Computed values

RbKTl<sub>2</sub>Te<sub>4</sub> [I422, no. 97] / DFT-HSE06 / calculated energy gap 0.7 eV
manganosite (MnO) / DFT-r2SCAN / elastic shear modulus 62 GPa / E 165 GPa; vs lab value: shear modulus 68.3 GPa (manganosite, 298 K), Young's modulus 173 GPa (cubic, polycrystal, 293 K, isotropic average from single-crystal data)
Cs3ZnBr5 [I4/mcm], (100) surface / DFT-r2SCAN / surface energy γ 0.1 J/m^2
ScVRu<sub>2</sub> [P4/mmm, no. 123], (100) surface plane / DFT-r2SCAN / workfunction 3.6 eV
Rb<sub>17</sub>Na<sub>6</sub>InAl<sub>8</sub>F<sub>48</sub> [Fm-3m, no. 225] / DFT-r2SCAN / formation energy from the elements -3.4 eV per atom
BiNiF<sub>6</sub> [P-1, no. 2] / DFT-r2SCAN / formation energy from the elements -2.2 eV per atom
Ti<sub>3</sub>CdB<sub>5</sub> [P-3m1, no. 164] / DFT-r2SCAN / magnetic moment per atom 0.0 μB per atom
Cd2Cr3IrS8 [P4332], (100) surface / RPBE / H adsorption energy (RPBE) -0.06 eV